Simulation summary

When SnS$_2$ [P$\bar{3}$m1] (1T, tension along [2$\bar{1}$$\bar{1}$0], other stresses relaxed) is calculated with r2SCAN+rVV10 (remark: past the first instability in r2SCAN+rVV10), the length of the most stretched Sn–S bond at 17.5% tensile strain is 2.759 angstrom, the length of the most stretched Sn–S bond at 20% tensile strain is 2.790 angstrom, the length of the most stretched Sn–S bond at 22.5% tensile strain is 2.821 angstrom, the length of the most stretched Sn–S bond at 25% tensile strain is 2.853 angstrom, the length of the most stretched Sn–S bond at 27.5% tensile strain is 2.885 angstrom and the length of the most stretched Sn–S bond at 30% tensile strain is 2.919 angstrom.